Relaxed structures from a DFT study of the reaction GeH3C4H9(g) → GeH2C4H9* + H* (dissociative adsorption) at neighbouring atoms of two dimers in one row (bare Ge and bare Ge) on clean Ge(001)-2×1

They can include metastable forms and reference structures, such as a clean host or a free molecule. Learned potentials proposed many of the starting structures, and made any amorphous part.

A slab (C4Ge113H44), relaxed in r2SCAN+rVV10 with the first 64 atoms held:
161
Lattice="16.001 0 0 0 16.001 0 0 0 27.5" pbc="T T F"
H 2 0.829 6
H 6 0.829 6
H 10.001 0.829 6
H 14.001 0.829 6
H 2 3.171 6
H 6 3.171 6
H 10.001 3.171 6
H 14.001 3.171 6
H 2 4.829 6
H 6 4.829 6
H 10.001 4.829 6
H 14.001 4.829 6
H 2 7.171 6
H 6 7.171 6
H 10.001 7.171 6
H 14.001 7.171 6
H 2 8.83 6
H 6 8.83 6
H 10.001 8.83 6
H 14.001 8.83 6
H 2 11.172 6
H 6 11.172 6
H 10.001 11.172 6
H 14.001 11.172 6
H 2 12.83 6
H 6 12.83 6
H 10.001 12.83 6
H 14.001 12.83 6
H 2 15.172 6
H 6 15.172 6
H 10.001 15.172 6
H 14.001 15.172 6
Ge 2 2 7
Ge 6 2 7
Ge 10.001 2 7
Ge 14.001 2 7
Ge 2 6 7
Ge 6 6 7
Ge 10.001 6 7
Ge 14.001 6 7
Ge 2 10.001 7
Ge 6 10.001 7
Ge 10.001 10.001 7
Ge 14.001 10.001 7
Ge 2 14.001 7
Ge 6 14.001 7
Ge 10.001 14.001 7
Ge 14.001 14.001 7
Ge 0 2 8.414
Ge 4 2 8.414
Ge 8.001 2 8.414
Ge 12.001 2 8.414
Ge 0 6 8.414
Ge 4 6 8.414
Ge 8.001 6 8.414
Ge 12.001 6 8.414
Ge 0 10.001 8.414
Ge 4 10.001 8.414
Ge 8.001 10.001 8.414
Ge 12.001 10.001 8.414
Ge 0 14.001 8.414
Ge 4 14.001 8.414
Ge 8.001 14.001 8.414
Ge 12.001 14.001 8.414
Ge 4.066 0 9.824
Ge 7.989 0.001 9.824
Ge 12.066 0.001 9.822
Ge 15.99 0.001 9.825
Ge 4.015 4 9.826
Ge 7.94 4 9.826
Ge 12.01 3.997 9.822
Ge 15.934 3.999 9.821
Ge 4.064 8.001 9.825
Ge 7.988 8.001 9.824
Ge 12.059 8 9.823
Ge 15.985 8.001 9.823
Ge 4.016 12 9.825
Ge 7.941 12 9.826
Ge 12.013 12.002 9.821
Ge 15.936 12.002 9.822
Ge 2.035 0.001 11.145
Ge 10.035 0.005 11.142
Ge 1.965 3.997 11.138
Ge 2.029 8.001 11.142
Ge 10.03 8.003 11.147
Ge 1.967 12.003 11.14
Ge 9.974 11.998 11.148
Ge 9.971 4.005 11.151
Ge 6.033 0 11.33
Ge 14.033 0.002 11.328
Ge 5.973 4.002 11.332
Ge 13.965 3.997 11.324
Ge 6.031 8 11.331
Ge 14.027 7.999 11.324
Ge 5.973 11.996 11.333
Ge 13.968 12.004 11.324
Ge 2.001 2.001 12.536
Ge 10 2.001 12.538
Ge 1.987 5.996 12.523
Ge 9.985 6.003 12.535
Ge 1.989 10.003 12.531
Ge 9.985 10.003 12.536
Ge 2.003 14 12.533
Ge 10.01 14.006 12.526
Ge 6.002 2 12.791
Ge 13.996 2 12.79
Ge 6.005 6.003 12.796
Ge 13.978 5.996 12.781
Ge 6.004 9.997 12.799
Ge 13.985 10.003 12.777
Ge 6.002 13.998 12.79
Ge 14.004 14.003 12.787
Ge 3.917 1.859 14.132
Ge 11.91 1.877 14.135
Ge 0.084 2.124 14.126
Ge 8.085 2.138 14.135
Ge 0.064 5.853 14.111
Ge 8.101 5.884 14.123
Ge 3.902 6.108 14.108
Ge 11.898 6.143 14.126
Ge 3.905 9.857 14.12
Ge 11.906 9.855 14.12
Ge 0.067 10.136 14.117
Ge 8.101 10.13 14.124
Ge 0.089 13.866 14.127
Ge 8.095 13.886 14.115
Ge 3.914 14.116 14.128
Ge 11.92 14.144 14.123
Ge 8.989 0.011 14.919
Ge 3.009 3.985 14.913
Ge 11.005 4.01 14.908
Ge 0.939 7.991 14.876
Ge 3.018 11.985 14.922
Ge 11.035 12.002 14.878
Ge 0.986 15.996 14.914
Ge 8.939 8.006 15.06
Ge 11.381 0.004 15.745
Ge 0.616 3.997 15.737
Ge 8.621 4.016 15.736
Ge 3.313 7.973 15.695
Ge 0.62 11.994 15.744
Ge 8.667 12.018 15.699
Ge 3.378 15.987 15.741
Ge 11.411 8.005 15.773
H 8.356 8.043 16.85
H 5.195 10.192 16.842
H 5.945 7.502 16.859
H 6.072 12.444 17.363
H 4.341 12.361 17.733
Ge 7.038 8.061 17.761
H 7.539 10.509 17.847
C 5.366 10.453 17.896
C 5.327 11.975 18.01
C 6.743 9.915 18.304
H 3.273 10.158 18.392
H 4.265 8.733 18.672
C 4.257 9.824 18.731
H 7.401 7.085 18.875
H 5.526 12.292 19.038
H 6.876 9.975 19.389
H 4.366 10.111 19.781

A slab (C4Ge113H44), relaxed in r2SCAN+rVV10 with the first 64 atoms held:
161
Lattice="16.001 0 0 0 16.001 0 0 0 27.5" pbc="T T F"
H 2 0.829 6
H 6 0.829 6
H 10.001 0.829 6
H 14.001 0.829 6
H 2 3.171 6
H 6 3.171 6
H 10.001 3.171 6
H 14.001 3.171 6
H 2 4.829 6
H 6 4.829 6
H 10.001 4.829 6
H 14.001 4.829 6
H 2 7.171 6
H 6 7.171 6
H 10.001 7.171 6
H 14.001 7.171 6
H 2 8.83 6
H 6 8.83 6
H 10.001 8.83 6
H 14.001 8.83 6
H 2 11.172 6
H 6 11.172 6
H 10.001 11.172 6
H 14.001 11.172 6
H 2 12.83 6
H 6 12.83 6
H 10.001 12.83 6
H 14.001 12.83 6
H 2 15.172 6
H 6 15.172 6
H 10.001 15.172 6
H 14.001 15.172 6
Ge 2 2 7
Ge 6 2 7
Ge 10.001 2 7
Ge 14.001 2 7
Ge 2 6 7
Ge 6 6 7
Ge 10.001 6 7
Ge 14.001 6 7
Ge 2 10.001 7
Ge 6 10.001 7
Ge 10.001 10.001 7
Ge 14.001 10.001 7
Ge 2 14.001 7
Ge 6 14.001 7
Ge 10.001 14.001 7
Ge 14.001 14.001 7
Ge 0 2 8.414
Ge 4 2 8.414
Ge 8.001 2 8.414
Ge 12.001 2 8.414
Ge 0 6 8.414
Ge 4 6 8.414
Ge 8.001 6 8.414
Ge 12.001 6 8.414
Ge 0 10.001 8.414
Ge 4 10.001 8.414
Ge 8.001 10.001 8.414
Ge 12.001 10.001 8.414
Ge 0 14.001 8.414
Ge 4 14.001 8.414
Ge 8.001 14.001 8.414
Ge 12.001 14.001 8.414
Ge 4.063 0 9.824
Ge 7.989 0 9.823
Ge 12.066 -0.001 9.821
Ge 15.989 0 9.825
Ge 4.013 4 9.825
Ge 7.942 4.001 9.826
Ge 12.013 3.999 9.823
Ge 15.935 4.001 9.825
Ge 4.062 8 9.825
Ge 7.989 8.001 9.823
Ge 12.06 8 9.823
Ge 15.986 8.001 9.826
Ge 4.014 12.001 9.824
Ge 7.942 12.001 9.826
Ge 12.015 12.003 9.821
Ge 15.934 12.001 9.824
Ge 2.033 0.003 11.147
Ge 1.967 3.999 11.144
Ge 2.03 8.001 11.145
Ge 10.031 8.003 11.146
Ge 1.966 12.003 11.141
Ge 9.976 12 11.146
Ge 10.035 15.999 11.14
Ge 9.974 4.004 11.15
Ge 14.032 0 11.329
Ge 5.971 4 11.328
Ge 13.967 4.002 11.331
Ge 6.03 8 11.328
Ge 14.027 8.001 11.328
Ge 5.972 12 11.329
Ge 13.966 12 11.33
Ge 6.031 15.999 11.327
Ge 2.002 2.003 12.539
Ge 10.008 1.994 12.527
Ge 1.996 5.998 12.534
Ge 9.992 6.004 12.535
Ge 1.993 10.004 12.531
Ge 9.989 10.005 12.529
Ge 2 14.002 12.533
Ge 10.003 14.003 12.532
Ge 5.999 1.998 12.785
Ge 14.001 2 12.79
Ge 6.002 6 12.791
Ge 13.984 6.003 12.793
Ge 6.004 10 12.789
Ge 13.98 9.999 12.79
Ge 6.002 13.999 12.791
Ge 13.998 14.002 12.791
Ge 3.917 1.875 14.132
Ge 11.915 1.868 14.128
Ge 0.087 2.13 14.131
Ge 8.09 2.114 14.111
Ge 0.076 5.863 14.124
Ge 8.097 5.866 14.108
Ge 3.913 6.127 14.124
Ge 11.898 6.149 14.138
Ge 3.913 9.883 14.118
Ge 11.894 9.858 14.133
Ge 0.072 10.137 14.12
Ge 8.101 10.121 14.105
Ge 0.086 13.873 14.127
Ge 8.089 13.865 14.127
Ge 3.914 14.133 14.128
Ge 11.912 14.132 14.131
Ge 0.987 0.001 14.916
Ge 3.021 4.003 14.929
Ge 11.013 4.004 14.888
Ge 0.959 8.001 14.894
Ge 3.012 12.006 14.915
Ge 11.009 11.998 14.9
Ge 8.988 15.993 14.916
Ge 8.908 7.995 15.049
Ge 3.379 0.002 15.741
Ge 11.38 0.001 15.744
Ge 0.622 4.002 15.747
Ge 8.633 3.988 15.7
Ge 3.344 8.008 15.704
Ge 0.62 12.001 15.738
Ge 8.627 11.987 15.724
Ge 11.378 8.005 15.788
H 8.055 7.921 16.744
H 6.546 5.797 17.077
H 6.661 9.871 17.371
H 4.194 5.295 17.717
H 5.269 3.911 18
H 4.98 7.589 17.988
Ge 7.249 8.593 17.953
C 6.257 5.836 18.137
C 5.039 4.933 18.311
C 5.905 7.284 18.484
H 7.679 4.308 18.732
H 8.333 5.939 18.801
C 7.432 5.343 18.972
H 8.338 8.908 18.971
H 4.721 4.902 19.358
H 5.754 7.393 19.564
H 7.188 5.4 20.038

A slab (C4Ge113H44), relaxed in r2SCAN+rVV10 with the first 64 atoms held:
161
Lattice="16.001 0 0 0 16.001 0 0 0 27.5" pbc="T T F"
H 2 0.829 6
H 6 0.829 6
H 10.001 0.829 6
H 14.001 0.829 6
H 2 3.171 6
H 6 3.171 6
H 10.001 3.171 6
H 14.001 3.171 6
H 2 4.829 6
H 6 4.829 6
H 10.001 4.829 6
H 14.001 4.829 6
H 2 7.171 6
H 6 7.171 6
H 10.001 7.171 6
H 14.001 7.171 6
H 2 8.83 6
H 6 8.83 6
H 10.001 8.83 6
H 14.001 8.83 6
H 2 11.172 6
H 6 11.172 6
H 10.001 11.172 6
H 14.001 11.172 6
H 2 12.83 6
H 6 12.83 6
H 10.001 12.83 6
H 14.001 12.83 6
H 2 15.172 6
H 6 15.172 6
H 10.001 15.172 6
H 14.001 15.172 6
Ge 2 2 7
Ge 6 2 7
Ge 10.001 2 7
Ge 14.001 2 7
Ge 2 6 7
Ge 6 6 7
Ge 10.001 6 7
Ge 14.001 6 7
Ge 2 10.001 7
Ge 6 10.001 7
Ge 10.001 10.001 7
Ge 14.001 10.001 7
Ge 2 14.001 7
Ge 6 14.001 7
Ge 10.001 14.001 7
Ge 14.001 14.001 7
Ge 0 2 8.414
Ge 4 2 8.414
Ge 8.001 2 8.414
Ge 12.001 2 8.414
Ge 0 6 8.414
Ge 4 6 8.414
Ge 8.001 6 8.414
Ge 12.001 6 8.414
Ge 0 10.001 8.414
Ge 4 10.001 8.414
Ge 8.001 10.001 8.414
Ge 12.001 10.001 8.414
Ge 0 14.001 8.414
Ge 4 14.001 8.414
Ge 8.001 14.001 8.414
Ge 12.001 14.001 8.414
Ge 4.066 0 9.823
Ge 7.99 0 9.824
Ge 12.066 0 9.822
Ge 15.989 0 9.825
Ge 4.014 4 9.825
Ge 7.94 4.001 9.826
Ge 12.013 3.998 9.822
Ge 15.934 4 9.823
Ge 4.064 8 9.824
Ge 7.989 8.001 9.824
Ge 12.06 8 9.823
Ge 15.984 8 9.824
Ge 4.013 12.001 9.825
Ge 7.94 12 9.826
Ge 12.014 12.002 9.822
Ge 15.934 12.001 9.823
Ge 2.035 -0.002 11.144
Ge 10.035 0.001 11.142
Ge 1.966 3.999 11.142
Ge 9.973 4.001 11.146
Ge 2.03 7.998 11.14
Ge 10.031 7.999 11.148
Ge 1.965 11.999 11.142
Ge 9.974 11.998 11.146
Ge 6.033 0 11.329
Ge 14.032 0.001 11.329
Ge 5.972 4.004 11.332
Ge 13.965 4.001 11.328
Ge 6.031 8.001 11.33
Ge 14.026 8 11.327
Ge 5.97 12 11.329
Ge 13.967 12.001 11.328
Ge 1.999 1.999 12.533
Ge 10.004 1.998 12.533
Ge 1.992 5.999 12.531
Ge 9.987 5.996 12.531
Ge 1.99 9.998 12.53
Ge 9.99 10.003 12.532
Ge 1.999 13.998 12.534
Ge 10.004 14.003 12.529
Ge 6.001 2.001 12.788
Ge 13.996 2.001 12.789
Ge 6.003 6.003 12.797
Ge 13.979 6.001 12.789
Ge 5.998 10.001 12.791
Ge 13.983 10 12.786
Ge 6.002 14.001 12.791
Ge 14 14.002 12.789
Ge 3.915 1.872 14.127
Ge 11.912 1.873 14.133
Ge 0.082 2.127 14.125
Ge 8.087 2.133 14.124
Ge 0.07 5.864 14.119
Ge 8.102 5.88 14.115
Ge 3.909 6.127 14.124
Ge 11.894 6.146 14.132
Ge 3.904 9.872 14.118
Ge 11.9 9.859 14.131
Ge 0.072 10.132 14.121
Ge 8.097 10.139 14.104
Ge 0.085 13.869 14.129
Ge 8.091 13.878 14.123
Ge 3.915 14.131 14.128
Ge 11.914 14.136 14.126
Ge 0.984 -0.001 14.913
Ge 8.988 0.006 14.915
Ge 3.01 4 14.913
Ge 11.005 4.006 14.904
Ge 0.958 7.997 14.898
Ge 3.012 12.002 14.911
Ge 11.016 12.001 14.892
Ge 8.923 8.016 15.038
Ge 3.375 0.001 15.738
Ge 11.379 0.001 15.743
Ge 0.618 3.999 15.736
Ge 8.622 4.002 15.727
Ge 3.343 8 15.718
Ge 0.622 11.996 15.741
Ge 8.638 12.002 15.718
Ge 11.387 8.005 15.781
H 8.111 8.228 16.724
H 5.99 9.746 16.75
H 6.199 6.686 17.028
H 4.816 10.875 17.417
C 5.712 10.295 17.656
Ge 7.329 7.35 17.807
H 6.52 10.998 17.877
H 8.361 6.34 18.286
H 4.668 8.66 18.55
C 5.457 9.367 18.836
C 6.71 8.567 19.199
H 7.538 9.234 19.457
H 4.061 10.713 19.81
C 4.972 10.16 20.048
H 6.527 7.933 20.073
H 5.731 10.882 20.362
H 4.76 9.504 20.894

A slab (C4Ge113H46), relaxed in r2SCAN+rVV10 with the first 64 atoms held:
163
Lattice="16.001 0 0 0 16.001 0 0 0 27.5" pbc="T T F"
H 2 0.829 6
H 6 0.829 6
H 10.001 0.829 6
H 14.001 0.829 6
H 2 3.171 6
H 6 3.171 6
H 10.001 3.171 6
H 14.001 3.171 6
H 2 4.829 6
H 6 4.829 6
H 10.001 4.829 6
H 14.001 4.829 6
H 2 7.171 6
H 6 7.171 6
H 10.001 7.171 6
H 14.001 7.171 6
H 2 8.83 6
H 6 8.83 6
H 10.001 8.83 6
H 14.001 8.83 6
H 2 11.172 6
H 6 11.172 6
H 10.001 11.172 6
H 14.001 11.172 6
H 2 12.83 6
H 6 12.83 6
H 10.001 12.83 6
H 14.001 12.83 6
H 2 15.172 6
H 6 15.172 6
H 10.001 15.172 6
H 14.001 15.172 6
Ge 2 2 7
Ge 6 2 7
Ge 10.001 2 7
Ge 14.001 2 7
Ge 2 6 7
Ge 6 6 7
Ge 10.001 6 7
Ge 14.001 6 7
Ge 2 10.001 7
Ge 6 10.001 7
Ge 10.001 10.001 7
Ge 14.001 10.001 7
Ge 2 14.001 7
Ge 6 14.001 7
Ge 10.001 14.001 7
Ge 14.001 14.001 7
Ge 0 2 8.414
Ge 4 2 8.414
Ge 8.001 2 8.414
Ge 12.001 2 8.414
Ge 0 6 8.414
Ge 4 6 8.414
Ge 8.001 6 8.414
Ge 12.001 6 8.414
Ge 0 10.001 8.414
Ge 4 10.001 8.414
Ge 8.001 10.001 8.414
Ge 12.001 10.001 8.414
Ge 0 14.001 8.414
Ge 4 14.001 8.414
Ge 8.001 14.001 8.414
Ge 12.001 14.001 8.414
Ge 4.059 0 9.823
Ge 7.987 0.004 9.823
Ge 12.058 0.001 9.826
Ge 15.981 0 9.828
Ge 4.02 4 9.829
Ge 7.943 3.999 9.826
Ge 12.014 3.997 9.823
Ge 15.943 3.999 9.822
Ge 4.061 8 9.824
Ge 7.981 7.999 9.819
Ge 12.049 8 9.821
Ge 15.983 7.999 9.824
Ge 4.016 12.001 9.826
Ge 7.954 12.001 9.822
Ge 12.021 12.003 9.818
Ge 15.939 12.002 9.822
Ge 2.028 -0.001 11.144
Ge 1.972 4 11.146
Ge 9.976 4.001 11.15
Ge 2.027 7.995 11.141
Ge 10.018 8.001 11.139
Ge 1.968 12 11.143
Ge 9.987 12 11.142
Ge 10.026 -0.001 11.15
Ge 6.029 0.005 11.326
Ge 5.979 4.008 11.338
Ge 13.974 3.994 11.323
Ge 6.028 7.997 11.33
Ge 14.018 8.005 11.321
Ge 5.984 11.995 11.32
Ge 13.975 12.008 11.329
Ge 14.023 15.995 11.336
Ge 2.001 1.998 12.534
Ge 10 2 12.546
Ge 2.003 6 12.538
Ge 9.965 5.999 12.513
Ge 1.996 9.994 12.525
Ge 10.009 10 12.499
Ge 1.998 14 12.534
Ge 10.038 14.003 12.517
Ge 6 2.001 12.794
Ge 14.003 1.999 12.793
Ge 6.019 6.003 12.809
Ge 14.015 6 12.773
Ge 6.005 10.004 12.785
Ge 14.004 10.001 12.783
Ge 5.99 13.998 12.775
Ge 13.984 14.001 12.807
Ge 3.913 1.876 14.13
Ge 11.92 1.853 14.144
Ge 0.089 2.127 14.13
Ge 8.082 2.141 14.145
Ge 0.089 5.872 14.133
Ge 8.125 5.913 14.125
Ge 11.903 6.023 14.065
Ge 3.921 6.138 14.131
Ge 3.906 9.877 14.108
Ge 8.133 10.016 14.054
Ge 11.885 10.003 14.062
Ge 0.086 10.133 14.127
Ge 0.082 13.869 14.128
Ge 8.102 13.96 14.072
Ge 3.91 14.132 14.127
Ge 11.88 14.092 14.124
Ge 9.034 0.04 14.942
Ge 10.96 3.95 14.939
Ge 3.016 4.009 14.917
Ge 0.986 8.006 14.918
Ge 3.004 12.002 14.915
Ge 0.986 15.996 14.918
Ge 8.715 7.987 15.305
Ge 11.21 8.011 15.327
Ge 11.296 12.025 15.315
Ge 8.802 11.99 15.37
Ge 3.381 0.003 15.744
Ge 0.625 3.998 15.744
Ge 8.578 4.029 15.74
Ge 3.382 8.017 15.737
Ge 0.616 12.003 15.748
Ge 11.419 15.972 15.741
H 5.61 11.846 16.114
H 6.031 10.23 16.655
H 8.214 8.031 16.762
H 11.772 7.99 16.759
H 11.811 11.983 16.765
C 5.879 11.26 17.001
Ge 7.67 11.898 17.509
H 4.11 13.322 17.484
H 3.876 10.832 17.557
C 4.749 11.311 18.031
H 7.658 13.284 18.158
H 8.387 10.924 18.444
C 4.359 12.743 18.38
H 5.177 13.261 18.887
H 5.365 9.481 19.028
H 3.49 12.762 19.041
C 5.085 10.506 19.28
H 5.921 10.96 19.821
H 4.233 10.467 19.961

A slab (C4Ge113H44), relaxed in r2SCAN+rVV10 with the first 64 atoms held:
161
Lattice="16.001 0 0 0 16.001 0 0 0 27.5" pbc="T T F"
H 2 0.829 6
H 6 0.829 6
H 10.001 0.829 6
H 14.001 0.829 6
H 2 3.171 6
H 6 3.171 6
H 10.001 3.171 6
H 14.001 3.171 6
H 2 4.829 6
H 6 4.829 6
H 10.001 4.829 6
H 14.001 4.829 6
H 2 7.171 6
H 6 7.171 6
H 10.001 7.171 6
H 14.001 7.171 6
H 2 8.83 6
H 6 8.83 6
H 10.001 8.83 6
H 14.001 8.83 6
H 2 11.172 6
H 6 11.172 6
H 10.001 11.172 6
H 14.001 11.172 6
H 2 12.83 6
H 6 12.83 6
H 10.001 12.83 6
H 14.001 12.83 6
H 2 15.172 6
H 6 15.172 6
H 10.001 15.172 6
H 14.001 15.172 6
Ge 2 2 7
Ge 6 2 7
Ge 10.001 2 7
Ge 14.001 2 7
Ge 2 6 7
Ge 6 6 7
Ge 10.001 6 7
Ge 14.001 6 7
Ge 2 10.001 7
Ge 6 10.001 7
Ge 10.001 10.001 7
Ge 14.001 10.001 7
Ge 2 14.001 7
Ge 6 14.001 7
Ge 10.001 14.001 7
Ge 14.001 14.001 7
Ge 0 2 8.414
Ge 4 2 8.414
Ge 8.001 2 8.414
Ge 12.001 2 8.414
Ge 0 6 8.414
Ge 4 6 8.414
Ge 8.001 6 8.414
Ge 12.001 6 8.414
Ge 0 10.001 8.414
Ge 4 10.001 8.414
Ge 8.001 10.001 8.414
Ge 12.001 10.001 8.414
Ge 0 14.001 8.414
Ge 4 14.001 8.414
Ge 8.001 14.001 8.414
Ge 12.001 14.001 8.414
Ge 4.056 0.002 9.818
Ge 12.063 0 9.821
Ge 15.987 0.002 9.821
Ge 4.017 4.002 9.829
Ge 7.942 4 9.829
Ge 12.009 3.996 9.828
Ge 15.934 4.002 9.826
Ge 4.065 7.999 9.822
Ge 7.992 8.003 9.832
Ge 12.062 8 9.823
Ge 15.987 7.998 9.823
Ge 4.014 12 9.823
Ge 7.945 12.001 9.821
Ge 12.023 12.002 9.818
Ge 15.938 12.001 9.822
Ge 7.983 15.999 9.822
Ge 2.028 0.001 11.143
Ge 10.03 0.002 11.14
Ge 1.966 4.001 11.145
Ge 2.031 7.992 11.139
Ge 1.967 11.996 11.142
Ge 9.984 11.978 11.134
Ge 9.971 4.006 11.158
Ge 10.043 7.981 11.157
Ge 6.02 0.015 11.319
Ge 14.031 0.011 11.325
Ge 5.974 4.018 11.338
Ge 13.966 4.008 11.332
Ge 6.026 7.992 11.33
Ge 14.03 7.992 11.324
Ge 5.976 11.992 11.322
Ge 13.972 11.997 11.33
Ge 1.996 1.999 12.534
Ge 10.003 1.989 12.541
Ge 1.999 6 12.54
Ge 1.991 9.992 12.524
Ge 9.983 9.999 12.525
Ge 1.993 13.999 12.527
Ge 10.003 13.985 12.503
Ge 9.969 5.989 12.555
Ge 5.992 2.01 12.787
Ge 13.994 2.007 12.792
Ge 6.026 6.008 12.82
Ge 13.974 6.003 12.802
Ge 5.991 9.996 12.783
Ge 13.995 9.991 12.784
Ge 5.963 14.007 12.758
Ge 14.011 14.01 12.776
Ge 3.908 1.886 14.127
Ge 11.908 1.899 14.137
Ge 0.081 2.137 14.129
Ge 8.072 2.175 14.133
Ge 0.075 5.875 14.125
Ge 8.121 5.958 14.147
Ge 3.92 6.145 14.132
Ge 11.888 6.162 14.145
Ge 11.907 9.804 14.118
Ge 3.899 9.873 14.11
Ge 8.099 9.955 14.071
Ge 0.08 10.126 14.121
Ge 0.086 13.877 14.126
Ge 8.063 13.99 14.056
Ge 3.898 14.137 14.126
Ge 11.918 14.17 14.098
Ge 0.983 0.008 14.914
Ge 8.999 0.07 14.929
Ge 3.011 4.019 14.916
Ge 10.988 4.032 14.906
Ge 0.981 8 14.919
Ge 2.998 12.001 14.907
Ge 11.204 11.99 14.897
Ge 8.745 11.986 15.304
Ge 8.802 7.989 15.364
Ge 3.376 0.011 15.739
Ge 11.393 0.014 15.743
Ge 0.62 4.008 15.74
Ge 8.61 4.047 15.722
Ge 3.375 8.017 15.742
Ge 0.609 12 15.74
Ge 11.348 8 15.796
H 5.665 11.87 16.109
H 8.076 8.035 16.73
H 6.075 10.251 16.653
C 5.93 11.282 16.997
H 3.923 10.879 17.549
Ge 7.728 11.903 17.503
H 4.205 13.371 17.489
C 4.801 11.344 18.027
H 7.745 13.29 18.146
H 8.46 10.917 18.411
C 4.429 12.779 18.382
H 5.248 13.278 18.908
H 5.393 9.5 19.012
H 3.551 12.806 19.03
C 5.126 10.526 19.271
H 5.967 10.967 19.815
H 4.273 10.495 19.951

A slab (C4Ge113H44), relaxed in r2SCAN+rVV10 with the first 64 atoms held:
161
Lattice="16.001 0 0 0 16.001 0 0 0 27.5" pbc="T T F"
H 2 0.829 6
H 6 0.829 6
H 10.001 0.829 6
H 14.001 0.829 6
H 2 3.171 6
H 6 3.171 6
H 10.001 3.171 6
H 14.001 3.171 6
H 2 4.829 6
H 6 4.829 6
H 10.001 4.829 6
H 14.001 4.829 6
H 2 7.171 6
H 6 7.171 6
H 10.001 7.171 6
H 14.001 7.171 6
H 2 8.83 6
H 6 8.83 6
H 10.001 8.83 6
H 14.001 8.83 6
H 2 11.172 6
H 6 11.172 6
H 10.001 11.172 6
H 14.001 11.172 6
H 2 12.83 6
H 6 12.83 6
H 10.001 12.83 6
H 14.001 12.83 6
H 2 15.172 6
H 6 15.172 6
H 10.001 15.172 6
H 14.001 15.172 6
Ge 2 2 7
Ge 6 2 7
Ge 10.001 2 7
Ge 14.001 2 7
Ge 2 6 7
Ge 6 6 7
Ge 10.001 6 7
Ge 14.001 6 7
Ge 2 10.001 7
Ge 6 10.001 7
Ge 10.001 10.001 7
Ge 14.001 10.001 7
Ge 2 14.001 7
Ge 6 14.001 7
Ge 10.001 14.001 7
Ge 14.001 14.001 7
Ge 0 2 8.414
Ge 4 2 8.414
Ge 8.001 2 8.414
Ge 12.001 2 8.414
Ge 0 6 8.414
Ge 4 6 8.414
Ge 8.001 6 8.414
Ge 12.001 6 8.414
Ge 0 10.001 8.414
Ge 4 10.001 8.414
Ge 8.001 10.001 8.414
Ge 12.001 10.001 8.414
Ge 0 14.001 8.414
Ge 4 14.001 8.414
Ge 8.001 14.001 8.414
Ge 12.001 14.001 8.414
Ge 4.055 0.002 9.819
Ge 12.062 0 9.821
Ge 15.986 0.002 9.822
Ge 4.016 4.002 9.83
Ge 7.942 4.001 9.83
Ge 12.009 3.997 9.827
Ge 15.935 4.002 9.826
Ge 4.064 7.999 9.822
Ge 7.992 8.003 9.832
Ge 12.062 8 9.823
Ge 15.988 7.998 9.822
Ge 4.013 11.999 9.823
Ge 7.944 12.001 9.821
Ge 12.023 12.002 9.818
Ge 15.938 12.001 9.822
Ge 7.982 15.999 9.822
Ge 2.027 0.001 11.144
Ge 10.029 0.004 11.139
Ge 1.966 4.002 11.146
Ge 2.031 7.993 11.139
Ge 1.967 11.997 11.143
Ge 9.984 11.982 11.133
Ge 9.971 4.002 11.158
Ge 10.043 7.981 11.157
Ge 6.019 0.014 11.32
Ge 14.03 0.011 11.325
Ge 5.974 4.017 11.338
Ge 13.965 4.006 11.332
Ge 6.025 7.992 11.33
Ge 14.031 7.992 11.323
Ge 5.975 11.993 11.322
Ge 13.972 11.998 11.329
Ge 1.994 2 12.535
Ge 10 1.987 12.542
Ge 1.998 6 12.541
Ge 1.991 9.993 12.524
Ge 9.98 10.002 12.523
Ge 1.992 14 12.529
Ge 10 13.988 12.502
Ge 9.968 5.986 12.554
Ge 5.991 2.009 12.789
Ge 13.992 2.007 12.793
Ge 6.024 6.009 12.82
Ge 13.975 6.004 12.801
Ge 5.989 9.996 12.783
Ge 13.996 9.99 12.782
Ge 5.961 14.007 12.76
Ge 14.01 14.01 12.777
Ge 3.906 1.886 14.127
Ge 11.905 1.898 14.136
Ge 0.079 2.136 14.129
Ge 8.07 2.17 14.134
Ge 0.075 5.875 14.127
Ge 8.12 5.952 14.147
Ge 3.919 6.145 14.134
Ge 11.887 6.162 14.143
Ge 11.907 9.804 14.115
Ge 3.897 9.876 14.112
Ge 8.098 9.954 14.071
Ge 0.08 10.127 14.122
Ge 0.085 13.877 14.127
Ge 8.062 13.988 14.057
Ge 3.895 14.139 14.129
Ge 11.917 14.173 14.098
Ge 0.98 0.009 14.916
Ge 8.994 0.066 14.939
Ge 3.01 4.019 14.917
Ge 10.985 4.033 14.905
Ge 0.98 8.001 14.919
Ge 2.997 12.003 14.912
Ge 11.203 11.99 14.893
Ge 8.745 11.985 15.304
Ge 8.8 7.985 15.362
Ge 3.373 0.014 15.741
Ge 11.391 0.015 15.747
Ge 0.618 4.007 15.741
Ge 8.608 4.044 15.723
Ge 3.375 8.02 15.743
Ge 0.606 12.001 15.742
Ge 11.346 8 15.792
H 5.664 11.943 16.1
H 6.054 10.314 16.629
H 8.072 8.031 16.726
C 5.918 11.343 16.983
H 3.899 10.964 17.512
Ge 7.72 11.942 17.501
H 4.231 13.454 17.503
C 4.782 11.405 18.006
H 7.75 13.343 18.114
H 8.427 10.964 18.437
C 4.432 12.839 18.386
H 5.251 13.311 18.935
H 5.339 9.532 18.958
H 3.545 12.868 19.022
C 5.081 10.556 19.235
H 5.92 10.975 19.799
H 4.219 10.521 19.904
